With rev-vdW-DF2, we obtain for a sheet of AlB5N6 (space group Cm) (1 layer) an avg. NN distance r_NN of 1.488 Å, a thickness d from the bottommost to the topmost atom of 3.238 Å and a cell parameter a of 4.533 Å.

With optB86b-vdW, we obtain for the (100) surface plane of Cu2Sb-type MnAlGe (space group P4/nmm, tetragonal) (film thickness 5.8 Å) a workfunction of 4.70 eV.

With PBE, we obtain for tetrataenite (NiFe) (remark: doubtful: it includes the strain energy of another functional's geometry) an E_form of -0.05 eV per atom.

With PBEsol, we obtain for the (111) surface of Au (space group Im-3m) (17.8 Å film) an avg. NN distance r_NN of 2.747 Å, a distance between the top and bottom atomic planes of the slab of 16.36 Å and a shortest interatomic distance d_min of 2.678 Å.

Calculations on the (110) surface plane of tetragonal CoCu2 (space group I4/mmm, tetragonal) (film thickness 5.2 Å) with MACE-MPA-0 (machine-learned potential) yield a specific surface energy of 1.68 J/m².

Calculations on In2Ga3BAl2P8 (space group Pm) with r2SCAN yield a cell volume per atom of 20.4 Å^3/atom.

With PBE, we obtain for the (010) surface plane of monoclinic YScIn2N4 (space group Cm, monoclinic) (film thickness 6.6 Å) (remark: doubtful: it includes the strain energy of another functional's geometry) a specific surface energy of 1.75 J/m².

With PBEsol, we obtain for orthorhombic Li2La2In11Ga (space group Fmm2, orthorhombic) a D_calc of 7.099 g/cc, an avg. NN distance r_NN of 3.109 Å, a cell parameter a of 9.209 Å, a unit-cell parameter b of 9.287 Å, a c-axis length of 17.77 Å and an average nearest-neighbor distance around In (CN = 12) of 3.234 Å.